First-principles data

formula & functional & result \\
\hline
MoCl adsorbed on tetragonal MoSi$_2$(110) with mixed Mo/Si termination & rev-vdW-DF2 & d(Mo_ads–Si_surf), shortest 2.36 Å; shortest adsorbate-surface Mo-Mo bond length 2.41 Å; r(Mo–Cl) within the adsorbate 2.30 Å \\
MoBr$_2$ adsorbed on the (110) facet of Mo$_3$Si with Si as the terminating layer & rev-vdW-DF2 & d(Mo_ads–Si_surf), shortest 2.45 Å; shortest adsorbate-surface Mo-Mo bond length 2.51 Å; d(Br_ads–Mo_surf), shortest 2.76 Å; r(Mo–Br) within the adsorbate 2.56 Å \\
atomic Mo adsorbed on Si-terminated Mo5Si3(110) & rev-vdW-DF2 & d(Mo_ads–Si_surf), shortest 2.36 Å; shortest adsorbate-surface Mo-Mo bond length 2.84 Å \\